DFT results

DFT-HSE06 predicts that a (100)-oriented Cs2ReFBr5 surface (space group I4mm) (film thickness 3.7 Å) (remark: not the ground state) has a maximum local spin moment of 1.651 μB. DFT-r2SCAN gives the (010) surface of La2NiPtO6 (space group P21/c) (5.7 Å film) a CBM depth below vacuum of 5.2 eV.